Computed values

cluster of 5 Mo atoms on the bare (010) surface of α-MoO$_{3}$, energetically preferred flat adsorption geometry; r2SCAN+rVV10; Q$_{Bader}$ of the cluster: 6.41 e; net Hirshfeld spin moment of the cluster: 1.0 μB